Task: estimate the HSE06 on r²SCAN+rVV10 geometries result for the 180-degree domain wall lying in (010) in ferroelectric Pca21 ZrO2 (with the tetragonal pattern reversed and the polar layers in register, which is locally Pbca, strained across the polar axis by 0% along a and +3% along b) (remark: not checked against measurements).
Answer: DW energy 25.5 mJ/m² and energy barrier for rigid translation of the entire wall by one step, O crossing the cation plane 251.1 mJ/m²